First-principles data

Compound & Functional & Remark & Segregation energy from its most stable site in bulk W (negative if bound) [eV] \\
\hline
B diffusion along the Σ19 (116)[1-10] symmetric tilt grain boundary in bcc W & r²SCAN & this method missed its lab check & -4.13 \\